Calculated properties

Task: estimate the HSE06 result for Ce1 Ga1 I6 In2 (R3).
Answer: calculated least direct gap 3.17 eV

Q: What does HSE06 give for As4 Cu6 S9 (P1)?
A: The calculated least direct gap is 1.14 eV and the calculated band gap with spin-orbit coupling is 1.09 eV.

Task: estimate the HSE06 result for K3ErSi3O8(OH)2 (Pnma) (remark: 4f levels left out).
Answer: calculated least direct gap 6.54 eV

Q: What does HSE06 give for SrZrN2 (R-3m)?
A: The calculated least direct gap is 1.73 eV and the calculated band gap with spin-orbit coupling is 1.15 eV.

Q: What does HSE06 give for HoBiBr6 (C2) (remark: 4f levels left out)?
A: The calculated least direct gap is 4.43 eV.

Q: What does HSE06 give for Br6 Cd2 Sn1 (C2/m)?
A: The calculated least direct gap is 3.55 eV, the calculated band gap with spin-orbit coupling is 3.02 eV and the calculated least direct gap with spin-orbit coupling is 3.46 eV.

Q: What does r²SCAN+rVV10 give for Cl5 Ge1 K1 Sr1 (C2/c)?
A: The calculated least direct gap is 4.25 eV.

Q: What does HSE06 give for B1 La1 O12 S3 (C2/c)?
A: The calculated least direct gap is 7.57 eV and the calculated band gap with spin-orbit coupling is 7.48 eV.

Task: estimate the HSE06 result for elpasolite Cs<sub>2</sub>LiGdBr<sub>6</sub>.
Answer: calculated least direct gap 5.08 eV

Q: What does HSE06 give for F6 Fr2 Li1 Mo1 (Fm-3m)?
A: The calculated least direct gap is 4.86 eV.

Q: What does HSE06 give for Br6 Mg1 Tc1 (P-31m)?
A: The calculated least direct gap is 2.51 eV.

Task: estimate the HSE06 result for Na3WN3 (Cc).
Answer: calculated least direct gap 2.85 eV, calculated band gap with spin-orbit coupling 2.83 eV and calculated least direct gap with spin-orbit coupling 2.83 eV

Q: What does HSE06 give for Nb2 O9 P2 (Cmce)?
A: The calculated least direct gap is 1.73 eV.

Task: estimate the HSE06 result for C4 K1 N4 Tl1 (I4<sub>1</sub>/a).
Answer: calculated least direct gap 7.27 eV, calculated band gap with spin-orbit coupling 7.15 eV and calculated least direct gap with spin-orbit coupling 7.28 eV

Q: What does HSE06 give for In3AsSe2S (Pmn21)?
A: The calculated least direct gap is 1.00 eV and the calculated band gap with spin-orbit coupling is 1.01 eV.

Task: estimate the HSE06 result for K6 Mn1 Se4 (P6<sub>3</sub>mc).
Answer: calculated least direct gap 2.59 eV